GaRh3Te6 (space group P-31m) was studied in r²SCAN, where its volume equals 24 Å³ per atom.